B2 ZrRu (Pm-3m), (110) surface
functional: PET-MAD, on structures that it relaxed and DFT didn't
remark: on (110), nearest to Ru
N₂ dissociation barrier from the adsorbed state, with energies and relaxed structures from a machine-learned interatomic potential: 1.00 eV
ETS for N₂ dissociation (relaxed and evaluated with an ML potential): -0.52 eV
MLIP energy of adjacent coadsorbed N₂ fragments (MLIP-relaxed structures): -1.05 eV

HfCoP(012) surface (Pnma)
functional: PET-MAD, on structures that it relaxed and DFT didn't
remark: on (012), nearest to Co and Hf
N₂ dissociation barrier from the adsorbed state, with energies and relaxed structures from a machine-learned interatomic potential: 1.28 eV
ETS for N₂ dissociation (relaxed and evaluated with an ML potential): -0.43 eV